{"compound": "BaFBr", "space_group": "P4/nmm", "system": "using the BaFCl cell parameters", "method": "DFT (PBE)", "electron effective mass [electron masses]": 0.51}
{"compound": "ScYGaN3", "space_group": "P3m1", "method": "LAK", "electron effective mass [electron masses]": 0.40}
{"compound": "zincblende boron monophosphide", "space_group": "F-43m", "system": "under an applied pressure of 5 GPa", "method": "PBE+D3", "electron effective mass [electron masses]": 0.32, "observed": "BP (zincblende, F-43m) at ambient pressure: electron mass = 0.67 m_e (300 K)"}
{"compound": "rhombohedral Al4C3", "space_group": "R-3m", "system": "at 5 GPa", "method": "r2SCAN meta-GGA", "electron effective mass [electron masses]": 0.35}
{"compound": "TiNiSi", "space_group": "F-43m", "system": "-1.2% strain applied along the [001] axis", "method": "DFT (PBEsol)", "remark": "doubtful", "electron effective mass [electron masses]": 0.90}
{"compound": "rock-salt SrS", "space_group": "Fm-3m", "system": "+1.5% biaxial strain in the (001) plane, other dimensions held", "method": "DFT (PBEsol)", "remark": "doubtful", "electron effective mass [electron masses]": 0.41}
{"compound": "dimagnesium titanate (Mg2TiO4)", "space_group": "Fd-3m", "system": "using the Mg2SiO4 cell parameters", "method": "DFT (PBEsol)", "electron effective mass [electron masses]": 2.00}
{"compound": "HfSnS4", "space_group": "I-4", "method": "DFT (PBEsol)", "electron effective mass [electron masses]": 0.61}
{"compound": "Sr4TeSe3", "space_group": "Pm-3m", "method": "DFT (PBEsol)", "electron effective mass [electron masses]": 0.36}
{"compound": "inverse perovskite potassium auride oxide", "system": "-1% biaxial strain parallel to (001)", "method": "PBEsol+D3", "remark": "doubtful", "electron effective mass [electron masses]": 0.29}
{"compound": "GaBP2", "space_group": "P-4m2", "method": "DFT-LDA", "remark": "doubtful: the gap is so narrow that the bands may be inverted", "electron effective mass [electron masses]": 0.25}
{"compound": "ScCuS2", "space_group": "P3m1", "system": "+1.6% strain applied along the [0001] axis", "method": "rev-vdW-DF2", "electron effective mass [electron masses]": 0.72}